B3LYP-D4/C-PCM with no outer waters run on aqueous [Zn(HO2)3(H2O)2]⁻, trigonal bipyramidal, singlet, ligand bound by 3 O, protonated at O ×3; ligand, in any protonation state: peroxide finished: largest harmonic vibrational wave number ν̃ = 3805 cm⁻¹
rev-vdW-DF2//r2SCAN+rVV10 run on OH-terminated amorphous Al2O3 (7.2 OH nm⁻²), reaction O-H* + MoO2Cl2 → O-MoO2Cl* + HCl at a full inhibitor layer of pivalic acid (bound by tBuCOOH + OH* → C5H9O2* + H2O; 3.6 per nm²), less one molecule per cell,, 1.11 nm² supercell (remark: not checked against measurements; from a constrained structure, not a true saddle; one patch of a glass that a learned potential made; the slab has a lower form; the true top may be higher) finished: ΔE‡ relative to the separated reactants = 0.06 eV, E_TS − E_IS, with the adsorbed state as initial state (IS) = 0.93 eV
HSE06 ΔSCF on r2SCAN+rVV10 geometries run on am-HfO2 with a surface F concentration of 6.7 at./nm², surface O atom (bonded to H and 3 Hf; 3.4 Å below the adsorbate-free surface's top heavy atom) beside reacted acetic acid (split into C2H3O2 (on Hf) and H (on O)), adsorbed at an areal density of 0.84/nm² (remark: its lab check passed, but had no case like this; one small patch, and a learned potential made the glass; the surface is metastable, as it has a lower form; other products may be lower) finished: O 1s core-level binding energy (CLBE, from the surface's pre-adsorption vacuum level, aligned to one measured peak) = 537.94 eV, O 1s BE shift from the substrate signal = 2.31 eV
ωB97M-V//ωB97X-D3(BJ) (ωB97X-V for some structures) run on pre-reaction complex of the gas-phase oxidative addition Ru(C6H6) + SiH2Cl2 → RuH(SiHCl2)(C6H6), on the triplet surface (remark: not checked against measurements) finished: enthalpy at 298 K with respect to the infinitely separated reactants = -14.1 kJ mol⁻¹
HISS run on O vacancy with extra NH, near the a-Al2O3/a-InGa3Zn2O8 interface, distance from interface 1 into the amorphous InGa3Zn2O8: 0.3 Å (remark: one site in one model; the passivant doesn't stay bonded at the defect; not checked against measurements) finished: binding energy (positive if bound) relative to a free NH radical, charge +1 before and after = 3.35 eV
HSE06 (partly with r2SCAN force constants) + T-matrix and Boltzmann transport run on aluminum antimonide (F-43m, #216), Al-site As (As_Al), electrically neutral, 1x10^20 defects/cc (remark: the same calculation in r2SCAN missed its lab check; from a small supercell, whose images affect the defect strongly) finished: κ_L (300 K, defect mass perturbation only) = 50.1 W/mK, LTC at 300 K with the defect modelled solely by changes in interatomic force constants = 21.5 W/mK
ωB97M-V//r2SCAN+rVV10 run on SiMe3Cl adsorbed on bare bixbyite Y2O3(111), coverage 0.52 per nm², intact (remark: not checked against measurements; at best metastable, as a reacted form is lower in r2SCAN+rVV10) finished: adsorption energy E_ads (negative = exothermic) = -1.17 eV
r2SCAN+rVV10 run on tetragonal P42/nmc phase of ZrO2 with Gd (3.12% of cation sites) and Sc (3.12% of cation sites), charge-balanced by vacancies on 1.56% of the O sublattice, zero external stress, random alloy modelled by one Zr30GdScO63 SQS finished: density = 6.091 g/cc, effective polar phonon wavenumber = 216 cm⁻¹